Simulation summary

Task: estimate the HSE06 result for P substituting for Sn in Nb2FePtSn2 (space group Fdd2) (1 in 8).
Answer: calculated width of the largest electronic gap close to EF 0.985 eV and calculated ε(lowest unoccupied) − ε(highest occupied) 0.000 eV

Task: estimate the PBEsol result for the (100) surface plane of Ti6RhNi5 (space group C2/m, #12) (t_film = 19.1 Å).
Answer: workfunction 4.0 eV

Q: What does PBEsol give for Zr2Ti3NbN6 (space group Pm)?
A: The electronic density of states near the Fermi level (within about 0.4 eV) is 0.388 states/eV per atom.

Task: estimate the LDA result for the (110) surface plane of IrCo2Al (space group P4/mmm, #123) (t_film = 3.7 Å) (remark: doubtful: it includes the strain energy of another functional's geometry).
Answer: surface energy 3.3 J/m²

Q: What does HISS give for the (010) surface plane of ordered Cd0.5Zn0.5S (space group Cm, #8) (t_film = 7.9 Å)?
A: The calculated minimum direct band gap is 3.480 eV.

Task: estimate the PBEsol result for the (100) surface of CaAuInGa (space group C2/m) (5.2 Å film).
Answer: surface energy 0.8 J/m²

Q: What does LDA give for the neutral Ga self-interstitial (Ga_i) in Ba2GaSi3 (space group Fmmm, #69) (supercell size: 24 atoms)?
A: The electronic density of states near the Fermi level (within about 0.4 eV) is 0.530 states/eV per atom.

Q: What does r²SCAN+rVV10 give for Sn3Bi12S19Cl2 (space group Cm, #8) (dopants on nearby sites)?
A: The shortest Cl···Cl pair distance d_min is 3.526 Å.

Q: What does PBEsol give for the (100) surface plane of hafnium germanate (space group P4/nbm, #125) (t_film = 7.6 Å)?
A: The calculated band gap Eg is 3.4 eV.

Q: What does N12 give for the (110) surface plane of CoV (space group Pm-3m, #221) (t_film = 8.1 Å)?
A: The workfunction is 4.2 eV.

Q: What does PBEsol give for Y6Al2C (space group Fm-3m, #225)?
A: The frequency of the lowest Γ-point optical mode (negative values denote imaginary frequencies) is 45.83 cm⁻¹.

Q: What does r²SCAN+SOC give for the (100) surface plane of NpFe2Ge2 (space group I4/mmm, #139) (t_film = 4.0 Å) (remark: doubtful)?
A: The workfunction is 4.5 eV.

Q: What does r²SCAN+D3(BJ)-ATM give for Mg substituting for Ag in SrAg2Al5 (space group Immm) (1 in 8)?
A: The electronic density of states near the Fermi level (within about 0.4 eV) is 0.280 states/eV per atom.

Task: estimate the PBEsol result for the (100) surface of BaMgAu2Zn (space group I-4m2) (4.3 Å film).
Answer: calculated band gap Eg 0.0 eV

Task: estimate the HSE06 result for Ge replacing Al (Ge_Al) (site 4 of 4) in CaMg3Al8 (space group P3m1, #156) (1 out of 24) (remark: doubtful: it includes the strain energy of another functional's geometry).
Answer: substitutional energy 0.0 eV

Task: estimate the r2SCAN result for Nb3Al2 (space group P4/mbm, #127).
Answer: enthalpy of formation -0.3 eV per atom

Q: What does DD-RSH-CAM give for Sr3PSb (space group Pmmn, #59)?
A: The calculated band gap Eg is 1.4 eV.

Task: estimate the PBEsol+DMFT result for a neutral vacancy on the As sublattice (V_As) in MnRu2As (space group P4/mmm, #123) (supercell size: 32 atoms).
Answer: max. long-lived d moment (PM state) 3.465 μ_B and highest instantaneous on-site magnetic moment of the d electrons 3.655 μ_B

Q: What does r2SCAN give for the (010) surface plane of CoTi2S4 (space group C2/m, #12) (t_film = 5.0 Å) (remark: doubtful)?
A: The surface energy is 0.8 J/m².

Q: What does PBEsol give for Pd3NiGa4 (space group R3, #146)?
A: The enthalpy of formation is -0.6 eV per atom.

Q: What does HSE06 give for Co4NiCu (space group P3m1, #156) (remark: doubtful: the run may have ended in a false, metastable or unconverged electronic or spin state)?
A: The net spin magnetic moment per cell is 50.15 μ_B and the maximum spin magnetic moment on a single atom is 2.101 μ_B.

Task: estimate the PBEsol result for the (010) surface plane of MgSbSe2Br (space group C2/m, #12) (t_film = 7.9 Å).
Answer: ionization energy 5.7 eV

Task: estimate the HSE06 result for Nb replacing Cu (Nb_Cu) in 3R delafossite YCuO2 (25% Nb doping).
Answer: net spin magnetic moment per cell 2 μ_B

Task: estimate the BEEF-vdW result for the (110) surface plane of Ca2NiCuSn4 (space group Amm2, #38) (t_film = 7.8 Å) (remark: doubtful: it includes the strain energy of another functional's geometry).
Answer: surface energy 0.7 J/m²